DFT results

HSE06 run on cubic boron nitride, N_B, total magnetic moment 0 μB for q = +2 and 1 μB for q = +1 (remark: the carrier changes its orbital on the way; such barriers missed their lab check, and real ones can be far lower) finished: Marcus capture barrier (electron capture at charge +2) = 0.53 eV, classical capture barrier from the configuration-coordinate curves (hole capture at charge +1) = 0.00 eV, Marcus capture barrier (hole capture at charge +1) = 0.06 eV